Computed values

| Crystal | Space group | Case | Method | Remark | E_vac − E_VBM [eV] |
|---|---|---|---|---|---|
| rhombohedral ZnSnS2 | R3m | 2D sheet, thickness 1 layer | PBE0@PBE | doubtful | 6.88 |
| cubic AlP (110) | - | film thickness 3.9 Å | SCAN | - | 6.32 |